DFT results

1. monoclinic Cu2CdSiSe3S (Cm): r²SCAN+rVV10 total magnetic moment per atom 0.0 μ_B/atom